{"formula": "reaction Mo(PhEt)* → Mo(cyclo[C(CHCH3)CHCHCHCHCH])* + H* on Mo(110)", "case": "PhEt: ethylbenzene", "xc": "harmonic transition-state theory on optB88-vdW//rev-vdW-DF2", "remark": "the same calculation in rev-vdW-DF2 missed its lab check on barriers", "log10 of the forward rate constant in s⁻¹ (200 °C)": 8.1, "log10 of the forward rate constant in s⁻¹ (300 °C)": 8.9, "log10 of the forward rate constant in s⁻¹ (400 °C)": 9.4, "log10 of the backward rate constant in s⁻¹ (300 °C, per site at unit coverages)": 4.8}
{"formula": "loss of one H atom from adsorbed CH₃CH₂CH₃ to the surface, forming CH₃CH₂CH₂* and H*, on Al-terminated CuAl₂(001) (θ phase)", "xc": "harmonic transition-state theory on rev-vdW-DF2", "remark": "this method missed its lab check on barriers", "log10 of the forward rate constant in s⁻¹ (200 °C)": -1.6, "log10 of the forward rate constant in s⁻¹ (300 °C)": 0.7, "log10 of the forward rate constant in s⁻¹ (400 °C)": 2.4, "log10 of the backward rate constant in s⁻¹ (300 °C, per site at unit coverages)": 3.0, "log10 of the reaction probability per collision from the gas (300 °C)": -12.0}
{"formula": "Langmuir–Hinshelwood step cyclo[C(C(CH₂)₂)CHCHC(CH₃)CHCH](a) + O(a) → cyclo[C(C(CH₂)₂)CCHC(CH₃)CHCH](a) + OH(a) over Ru(10-15)", "xc": "harmonic transition-state theory on rev-vdW-DF2", "remark": "this method missed its lab check on barriers", "log10 of the forward rate constant in s⁻¹ (200 °C, per site at unit coverages)": -5.1, "log10 of the forward rate constant in s⁻¹ (300 °C, per site at unit coverages)": -2.0, "log10 of the forward rate constant in s⁻¹ (400 °C, per site at unit coverages)": 0.1, "log10 of the backward rate constant in s⁻¹ (300 °C, per site at unit coverages)": -0.1}
{"formula": "reaction Ru(cyclo[CCHCHCHCH])(Cp)* → Ru(Cp)* + cyclo[CCHCHCHCH]* on Al-terminated RuAl(100)", "xc": "harmonic transition-state theory on rev-vdW-DF2", "remark": "this method missed its lab check on barriers", "log10 of the forward rate constant in s⁻¹ (200 °C)": 6.0, "log10 of the forward rate constant in s⁻¹ (300 °C)": 7.3, "log10 of the forward rate constant in s⁻¹ (400 °C)": 8.1, "log10 of the backward rate constant in s⁻¹ (300 °C, per site at unit coverages)": 6.9}
{"formula": "the reaction CH2CH* → CH2* + CH* on Si/Ti-terminated C54-TiSi2(131) (axes a < b < c)", "xc": "harmonic transition-state theory on optB88-vdW//rev-vdW-DF2", "remark": "the same calculation in rev-vdW-DF2 missed its lab check on barriers", "log10 of the forward rate constant in s⁻¹ (200 °C)": 0.2, "log10 of the forward rate constant in s⁻¹ (300 °C)": 2.4, "log10 of the forward rate constant in s⁻¹ (400 °C)": 4.0, "log10 of the backward rate constant in s⁻¹ (300 °C, per site at unit coverages)": 0.6}
{"formula": "the reaction CH2CHCHCHO* → CH2CHCHCO* + H* on Rh(111)", "xc": "harmonic transition-state theory on optB88-vdW//rev-vdW-DF2", "remark": "the same calculation in rev-vdW-DF2 missed its lab check on barriers", "log10 of the forward rate constant in s⁻¹ (200 °C)": 9.7, "log10 of the forward rate constant in s⁻¹ (300 °C)": 10.3, "log10 of the forward rate constant in s⁻¹ (400 °C)": 10.6, "log10 of the backward rate constant in s⁻¹ (300 °C, per site at unit coverages)": 7.6}
{"formula": "the reaction CNC(CH2)NC* → CH2CNC* + CN* on Co(0001)", "xc": "harmonic transition-state theory on RPBE//rev-vdW-DF2", "log10 of the forward rate constant in s⁻¹ (200 °C)": -5.8, "log10 of the forward rate constant in s⁻¹ (300 °C)": -2.6, "log10 of the forward rate constant in s⁻¹ (400 °C)": -0.4, "log10 of the backward rate constant in s⁻¹ (300 °C, per site at unit coverages)": 4.4}
{"formula": "the reaction BC* → B* + C* on Si-terminated PtSi(011) (axes b < a < c)", "xc": "harmonic transition-state theory on r²SCAN+rVV10//rev-vdW-DF2", "remark": "the same calculation in rev-vdW-DF2 missed its lab check on barriers; the surface itself rearranges; a much lower path may exist", "log10 of the forward rate constant in s⁻¹ (200 °C)": -13.0, "log10 of the forward rate constant in s⁻¹ (300 °C)": -8.4, "log10 of the forward rate constant in s⁻¹ (400 °C)": -5.2, "log10 of the backward rate constant in s⁻¹ (300 °C, per site at unit coverages)": 1.8}
{"formula": "the reaction CHCC* → CCC* + H* on Ni/Si-terminated NiSi(111)", "xc": "harmonic transition-state theory on optB88-vdW//rev-vdW-DF2", "remark": "the same calculation in rev-vdW-DF2 missed its lab check on barriers", "log10 of the forward rate constant in s⁻¹ (200 °C)": -3.8, "log10 of the forward rate constant in s⁻¹ (300 °C)": -0.8, "log10 of the forward rate constant in s⁻¹ (400 °C)": 1.4, "log10 of the backward rate constant in s⁻¹ (300 °C, per site at unit coverages)": 3.7}
{"formula": "Rh(CH₃C(O)CC(CH₃)O)* → Rh* + CH₃C(O)CC(CH₃)O* over the Al/Rh-terminated RhAl (110) surface", "xc": "harmonic transition-state theory on RPBE//rev-vdW-DF2", "log10 of the forward rate constant in s⁻¹ (200 °C)": 12.1, "log10 of the forward rate constant in s⁻¹ (300 °C)": 12.2, "log10 of the forward rate constant in s⁻¹ (400 °C)": 12.4, "log10 of the backward rate constant in s⁻¹ (300 °C, per site at unit coverages)": 10.9}
{"formula": "dissociation of adsorbed AlCl₂ into adsorbed AlCl and Cl on the Al/Co-terminated CoAl(110) surface", "xc": "harmonic transition-state theory on optB88-vdW//rev-vdW-DF2", "remark": "the same calculation in rev-vdW-DF2 missed its lab check on barriers", "log10 of the forward rate constant in s⁻¹ (200 °C)": 10.4, "log10 of the forward rate constant in s⁻¹ (300 °C)": 10.8, "log10 of the forward rate constant in s⁻¹ (400 °C)": 11.0, "log10 of the backward rate constant in s⁻¹ (300 °C, per site at unit coverages)": 8.7}
{"formula": "fragmentation of Ta(CH₃CH(CH₂)CH₃)Br₄ into TaBr₄ and CH₃CH(CH₂)CH₃ (all adsorbed) on the aluminum-terminated (110) facet of Al₃Ta", "xc": "harmonic transition-state theory on RPBE//rev-vdW-DF2", "remark": "the barrier may be too low, as DFT didn't follow the whole path", "log10 of the forward rate constant in s⁻¹ (200 °C)": 8.3, "log10 of the forward rate constant in s⁻¹ (300 °C)": 9.1, "log10 of the forward rate constant in s⁻¹ (400 °C)": 9.6, "log10 of the backward rate constant in s⁻¹ (300 °C, per site at unit coverages)": -2.2}